compound & space group & case & functional & remark & result \\
\hline
V2AlC & P63/mmc & La on V's site & DFT-r2SCAN & not checked against measurements & defect formation energy of dissolved La, chemical potentials fixed by bulk La and bulk V 5.26 eV \\
cubic trinickel silicide & Pm$\bar{3}$m & Rh$_{\mathrm{Ni}}$ & RPBE on r2SCAN geometries & not checked against measurements & defect formation energy of dissolved Rh, chemical potentials fixed by bulk Rh and bulk Ni 0.15 eV \\
orthorhombic dinickel silicide & Pnma & Mg$_{\mathrm{Ni}}$, most stable of the symmetry-inequivalent sites & PBEsol on r2SCAN geometries & not checked against measurements & defect formation energy of dissolved Mg, chemical potentials fixed by bulk Mg and bulk Ni 1.33 eV \\
cubic RuTi & Pm$\bar{3}$m & Ag$_{\mathrm{Ti}}$, Δμ$_i$ ≤ 0 and vacancy E$_f$ ≥ 0 as the only bounds on the rich limits, no limits from other compounds & optB86b-vdW on r2SCAN geometries & not checked against measurements; may not be converged with the cell's size & Ag impurity formation energy in the Ru-rich limit, referenced to bulk Ag 0.90 eV; Ag impurity formation energy in the Ti-rich limit, referenced to bulk Ag 2.42 eV \\
cubic silver & Fm$\bar{3}$m & Cl at a vacancy trap site, chlorine uptake from HCl with H$_2$ evolution, at a site bordered by 12 Ag, counting the cost of creating the vacancy & r2SCAN+rVV10 on rescaled r2SCAN geometries & not checked against measurements & solution energy E$_{sol}$ excluding zero-point energy 0.82 eV; solution energy including r2SCAN zero-point energy 0.79 eV \\
TiN & Fm-3m & Sb on N's site & PBEsol on r2SCAN geometries & not checked against measurements & defect formation energy of dissolved Sb, chemical potentials set by bulk Sb and N$_2$ 10.89 eV \\
NiAl & Pm-3m & Os on Al's site & PBEsol on r2SCAN geometries & not checked against measurements & defect formation energy of dissolved Os, chemical potentials fixed by bulk Os and bulk Al 2.59 eV \\
tetragonal niobium trialuminide & I4/mmm & Na$_{\mathrm{Nb}}$ & DFT-r2SCAN & not checked against measurements & defect formation energy of dissolved Na, chemical potentials fixed by bulk Na and bulk Nb 3.38 eV \\
W dissolved interstitially in a-SiCN:H with 39% H & - & q = 0, average of the lowest-energy sites of the cells & HSE06 on r2SCAN geometries & not checked against measurements; the glass is a bond-switching model; the glass settled further in some cells & solution energy relative to an isolated W atom -4.03 eV \\
tetragonal molybdenum disilicide & I4/mmm & bound F–vacancy pair, with the vacancy on the Si site,, F coordinated by 1 Mo and 4 Si, vacancy formation energy included, F referenced to F$_2$ gas and removed Si to elemental Si & PBEsol on rescaled r2SCAN geometries & not checked against measurements; vacancy energies converge slowly with the cell's size in this crystal & solution energy E$_{sol}$ excluding zero-point energy 0.87 eV; solution energy including r2SCAN zero-point energy 0.89 eV \\
Mo2C & Pbcn & Ga on C's site, rich limits set by the pure elements or spontaneous vacancies, ignoring other compounds & RPBE on r2SCAN geometries & not checked against measurements & Ga impurity formation energy in the Mo-rich limit, referenced to bulk Ga 4.02 eV; Ga impurity formation energy in the C-rich limit, referenced to bulk Ga 4.57 eV \\
hexagonal tantalum nitride & P$\bar{6}$2m & Rh$_{\mathrm{N}}$ & PBEsol on r2SCAN geometries & not checked against measurements; may not be converged with the cell's size & defect formation energy of dissolved Rh, chemical potentials set by bulk Rh and N$_2$ 7.58 eV \\
amorphous La$_2$Si$_2$O$_7$ with one added La atom & - & charge q = +3, E$_F$ − E$_{VBM}$ = E$_g$/2, mean of the per-cell minimum-energy sites & PBEsol on r2SCAN geometries & not checked against measurements; a learned potential made the glass & solution energy relative to bulk La -4.50 eV; solution energy relative to an isolated La atom -9.25 eV \\
orthorhombic titanium disilicide & Cmcm & Ca$_{\mathrm{Ti}}$ & DFT-r2SCAN & not checked against measurements & defect formation energy of dissolved Ca, chemical potentials fixed by bulk Ca and bulk Ti 2.55 eV \\
tetragonal iridium oxide & P4$_2$/mnm & bound P–vacancy pair, with the vacancy on the O site,, P coordinated by 3 Ir and 1 O, vacancy formation energy included, P referenced to P2 gas and removed O to elemental O & DFT-r2SCAN & not checked against measurements & solution energy E$_{sol}$ excluding zero-point energy 1.75 eV; dissolution energy including zero-point vibrational energy 1.82 eV \\
amorphous Ru$_{72}$B$_{28}$ with one added Zr atom & - & relaxed from the largest voids, site-averaged & DFT-r2SCAN & not checked against measurements; a learned potential made the glass & solution energy relative to bulk Zr -0.94 eV \\
amorphous Ta$_{39}$Al$_{14}$N$_{47}$ with one added In atom & - & relaxed from the largest voids, site-averaged & RPBE on r2SCAN geometries & not checked against measurements; a learned potential made the glass & solution energy relative to bulk In 2.92 eV \\
amorphous W$_2$C with one added K atom & - & relaxed from the largest voids, site-averaged & RPBE on r2SCAN geometries & not checked against measurements; a learned potential made the glass; an estimate, as the glass settled further at some sites & solution energy relative to bulk K 5.51 eV \\
hexagonal titanium & P6$_3$/mmc & Na$_{\mathrm{Ti}}$ & DFT-r2SCAN & not checked against measurements & solution energy of Na relative to bulk Na 2.46 eV \\
hexagonal niobium nitride & P$\bar{6}$m2 & Ir$_{\mathrm{Nb}}$, Δμ$_i$ ≤ 0 and vacancy E$_f$ ≥ 0 as the only bounds on the rich limits, no limits from other compounds & PBEsol on r2SCAN geometries & not checked against measurements & Ir impurity formation energy in the Nb-rich limit, referenced to bulk Ir 4.59 eV; Ir impurity formation energy in the N-rich limit, referenced to bulk Ir 1.93 eV \\
single Ga impurity atom in glassy SiOₓ with x = 1.75 & - & q = 0, average of the lowest-energy sites of the cells & r2SCAN+rVV10 on r2SCAN geometries & not checked against measurements; the glass is a bond-switching model & solution energy relative to bulk Ga 2.12 eV; solution energy relative to an isolated Ga atom -0.91 eV \\
cubic Mo$_3$Al & Pm$\bar{3}$n & Si$_{\mathrm{Al}}$, Δμ$_i$ ≤ 0 and vacancy E$_f$ ≥ 0 as the only bounds on the rich limits, no limits from other compounds & DFT-r2SCAN & not checked against measurements & Si impurity formation energy in the Mo-rich limit, referenced to bulk Si -1.33 eV; Si impurity formation energy in the Al-rich limit, referenced to bulk Si -0.30 eV \\
an extra Rh atom in amorphous LaAlO3 & - & charge +1, Fermi level at mid-gap, mean over cells' lowest sites & DFT-r2SCAN & not checked against measurements; a learned potential made the glass & solution energy relative to bulk Rh 1.84 eV; solution energy relative to an isolated Rh atom -3.56 eV \\
Ta & P42/mnm & Rh on Ta's site, the lowest of the inequivalent sites & DFT-r2SCAN & not checked against measurements & solution energy of Rh relative to bulk Rh -1.41 eV \\